Calculated properties

DD-PBE0 on HSE06 geometries gives Ti_Si–V_N in beta-Si3N4 (charge 0, spin 1/2, on the N site with 3 Si at a mean 1.73 Å, about Cs symmetry, nucleus: Si with 4 N at 1.70 to 1.75 Å, 2.96 Å from the atom with the most spin, mean of 2 alike) (remark: the isotropic part lacks core polarization) a Fermi-contact hyperfine coupling a for silicon-29 of -14.7 MHz and an A_dip(²⁹Si) (A∥ = A_iso + 2A_dip) of -0.86 MHz.
HSE06 hybrid DFT predicts that Ag on Hf's site in monoclinic HfO2 [P21/c] (net spin 0 μB at charge +1 and 1 μB at charge 0) (remark: one charge is never the lowest (negative U); such values missed their lab check) has a reorganization energy in charge state 0, from the optimized geometry of charge state +1 of 1.54 eV.
r2SCAN+rVV10 gives bulk hcp Ru (cell fully optimized at zero pressure) (remark: not checked against measurements) a lattice constant a of 2.699 Å and a lattice constant c of 4.255 Å.
CCSD(T)//ωB97X-D3(BJ) predicts that the gas-phase dissociative ionization e⁻ + AuF2 → AuF + F⁺ + 2 e⁻ (remark: not checked against measurements; includes a large, rough spin-orbit shift) has a thermochemical threshold at 0 K of 20.18 eV.
r2SCAN meta-GGA predicts that C replacing Si at a (110) twin boundary in NiSi (MnP-type) (GB solute coverage = 2.94 atoms nm⁻²) has a shortest C-Ni contact of 1.85 Å, a shortest C-Si contact of 1.93 Å, a Bader charge q_B of the C impurity of -1.44 e and a Δδ_n (normal expansion, relative to clean GB) of -0.06 Å.
ωB97M-V/SMD//B3LYP-D4 predicts that IM2 (aqueous Ge–Si cleavage by HF2⁻, Ge(SiH3)F2-SiH3 cluster model of SiGe) (3 further explicit waters, etchant at 1 mol/L, associative path; at this point: adduct) has a WBI of the Ge–Si bond to the leaving group of 0.94, a partial charge on the central Ge from IAO population analysis of 0.96 e and an intrinsic atomic orbital (IAO) charge of the departing silicon of 0.44 e.
transition-state theory on ωB97M-V//r2SCAN+rVV10 with a CCSD(T) cluster correction gives the reaction O-BCl2* + H2O → O-BCl(OH)* + HCl (co-reactant's ligand exchange; following O-H* + BCl3 → O-BCl2* + HCl; the grafted B is bonded to one O of the surface) on α-cristobalite SiO2(101) with 4.9 single Si-OH groups per nm² (surface cell area 1.63 nm²) (remark: r2SCAN+rVV10 missed its lab check on barriers) a log10[k(300 °C)/s⁻¹], starting from the adsorbed state of 7.7 and a log10[k(400 °C)/s⁻¹], starting from the adsorbed state of 8.4.
r2SCAN meta-GGA predicts that a Zn atom (bonded to 5 O; to 4 O without the defect; 2.87 Å from the defect) at an O vacancy holding one H (charge -1; as H on metal; the missing O was bonded to 1 Ga and 2 Zn; nearest metals In at 1.6 Å, In at 1.8 Å, Zn at 1.9 Å, Zn at 3.5 Å and In at 3.6 Å) in In-Ga-Zn oxide (amorphous, 5:1:3 metal atomic ratio) (remark: such values missed their lab check; a learned potential made the glass; it may ionize in a larger cell; metals trap two of the electrons, and in HSE06 such forms are almost never as stable as charge +1) has a ⁶⁷Zn quadrupole coupling constant (C_Q) of 17.3 MHz and an asymmetry parameter η of the electric field gradient tensor of 0.55.